## a free-standing (001) film of 6 cation layers cut from polar orthorhombic (Pca21) Hf0.5Zr0.5O2, polar axis c, Hf and Zr in alternate planes, 1×2 cell, with 2 × (OH⁻ added on the positive face and H⁺ added on the negative face), doped with 1 Be for Hf and 1 O vacancy per 53 Å² cell, dopants in the outermost cation layer at the polarization's positive face
PBEsol on r2SCAN+rVV10 geometries results
remark: not checked against measurements; includes a lasting rearrangement of the host
E$_{sol}$ per Be (wurtzite BeO → monoclinic HfO$_{2}$): 0.768 eV per Be

## gas-phase protolysis MoCp2Cl2 + HCOOH → Mo(HCOO)CpCl2 + CpH
ωB97M-V//ωB97X-D3(BJ) results
κ$_{Eckart}$ at 100 °C for the highest TS on the triplet path: 4.7
κ$_{Eckart}$ at 200 °C for the highest TS on the triplet path: 2.4
κ$_{Eckart}$ at 300 °C for the highest TS on the triplet path: 1.8
κ$_{Eckart}$ at 400 °C for the highest TS on the triplet path: 1.5

## amorphous oxide with a metal composition of In:Ga:Zn = 10:1:1, In atom (bonded to 6 O; 2.90 Å from the defect) at interstitial H (charge +1; as a hydroxyl; nearest metals In at 2.7 Å, In at 2.7 Å, In at 2.9 Å, Zn at 3.1 Å and In at 3.1 Å)
HSE06 on r2SCAN geometries results
remark: such values missed their lab check, which had only other elements; a learned potential made the glass; the sign means little, as η is near 1
indium-115 quadrupolar coupling C_Q: 188 MHz

## Al(C2H5)2* + RuF5* -> Al(C2H5)2F* + RuF4* on Al/Ru-terminated RuAl (110)
rev-vdW-DF2 results
remark: this method missed its lab check; a lower minimum lies just before the saddle; no saddle was found on the path; further bonds break past the saddle; the top lies below the separated reactants or products
energy of the highest point on the proposed path relative to the reactants adsorbed separately: -0.33 eV

## reaction Rh(C2H4)2(Cp)* → Rh(C2H4)2* + (Cp)* on Rh(111) precovered with 3.8 NH per nm², 1.57 nm² surface supercell
r2SCAN+rVV10//rev-vdW-DF2 results
remark: the same calculation in rev-vdW-DF2 missed its lab check on clean surfaces' barriers; the energy of spin polarization is rev-vdW-DF2's; the clean surface's value is doubtful; only an estimate, as no saddle converged; the slab's lower magnetic state isn't used
difference in gas-referenced transition-state energy between the covered and clean surfaces (covered − clean): 0.92 eV

## ferroelectric Pca2_1 HfO$_{2}$(111) film sandwiched between Co(0001) electrodes under short-circuit conditions, single-domain film of 6 cation planes, atomically sharp contacts to hcp cobalt strained to match it, polarization with respect to the cubic fluorite phase
RPBE on r2SCAN+rVV10 geometries results
remark: the same calculation in r2SCAN+rVV10 missed its lab check; an electrode reconstructed; includes any change in the interface's bonding
change in electron barrier height on polarisation reversal (pointing away from the electrode minus towards it): -0.11 eV

## diamond cubic Si (No. 227), Au at a substitutional site adjacent to Mn at an interstitial site, charge 0, spin 2, about Cs symmetry, nucleus: Au with 4 Si at 2.33 to 2.47 Å and 1 Mn at 2.54 Å, part of the defect, 2.54 Å from the atom with the most spin
HSE06 results
remark: sensitive to the k-mesh
atomic spin population (Voronoi partitioning): -0.120 electrons
l = 0 projected spin population in the atom's PAW sphere: 0.002 electrons
PAW-sphere p spin population of the atom: -0.057 electrons
atomic d spin population ρ$_{d}$ (PAW sphere): -0.033 electrons

## C_i near the SiO$_{2}$/4H-SiC(0001) and (000-1) interfaces (structure model 3), depth 4.8 Å in the amorphous SiO$_{2}$ from interface 1 with the Si-face (0001) 4H-SiC, bonds to 1 O and 1 Si when charged +2, to 1 O and 2 Si when charged -2
HSE06 results
remark: one site in one model; one charge is only metastable; includes a wider rearrangement of the stack; the defect moves or rebonds away from this site; its depth differs with its charge; this method missed its lab check
(0/-1) charge transition level above the VBM of amorphous SiO$_{2}$: 6.06 eV
energy from the 0/-1 transition level up to the amorphous SiO$_{2}$ CBM: 1.41 eV